Computed values

With hybrid DFT (HSE06), we obtain for a TiCu2(010) slab in Cmcm (11.3 Å film) a calculated band gap of 0.00 eV.